DFT results

formula; functional; remark; rate per path of descending the step by a hop (25 °C) [s⁻¹]; rate per path of descending the step by a hop (100 °C) [s⁻¹]; rate per path of descending the step by a hop (250 °C) [s⁻¹]; rate per path of descending the step by a hop (400 °C) [s⁻¹]
Rh/Cu(111) (single adatom, B step, triangular microfacet); transition-state theory on PBEsol with r²SCAN+rVV10's prefactor; "the same calculation in r2SCAN+rVV10 missed its lab check on barriers; the adatom is metastable, as it's lower once it enters or rearranges the surface"; 6.6e-06; 0.022; 230; 39000